Calculated properties

At the r²SCAN+rVV10 level, the reaction O-H* + MoO2Br2 → O-MoO2Br* + HBr at a full inhibitor layer of acetic acid (bound by AcOH + OH* → C2H3O2* + H2O; 5.4 per nm²) on non-crystalline Al2O3 with 7.2 surface OH groups per square nanometer (supercell area of 1.11 nm²) (remark: one patch of a glass that a learned potential made; the reference layer relaxed to a lower form; the slab has a lower form) shows a Bader atomic charge of the O atom taking part in the reaction, at the transition state of -1.33 e, a Bader atomic charge of the H atom taking part in the reaction, at the transition state of 0.39 e, a Bader atomic charge of the Mo atom taking part in the reaction, at the transition state of 2.58 e and a Bader atomic charge of the Br atom taking part in the reaction, at the transition state of -0.48 e.
According to r²SCAN+rVV10, the etch step (*CH2)(*O)2SiF + HF(g) + HF(g) → (*CH2)(*O)SiF2 + *OH + HF(g) (HF breaking the Si-O back bond, with a second HF as the proton's relay; CH2 in place of one of the site's O neighbours) on single-silanol-terminated (101) surface of α-cristobalite SiO2 with a hydroxyl density of 4.9 nm⁻² (in-plane cell area of 1.63 nm²) (remark: charges from the smooth valence density) has an atoms-in-molecules charge on the reacting oxygen atom in the transition structure of -1.56 e and an atoms-in-molecules charge on the reacting silicon atom in the transition structure of 3.14 e.